First-principles data

When LaRhSe<sub>3</sub> (Pnma) is calculated with DFT-r2SCAN, the compression modulus is 85 GPa. When ordered Sc<sub>3</sub>Se<sub>0.5</sub>S<sub>1.5</sub> (P2<sub>1</sub>/m) is calculated with DFT-r2SCAN, the compression modulus is 87 GPa. We ran r²SCAN+D4 on AsSeS (C2/m) and found that its compression modulus is 28 GPa. When Ba2Sc2(B2O5)(BO3)2 (C2/c) is calculated with DFT-r2SCAN, the compression modulus is 101 GPa.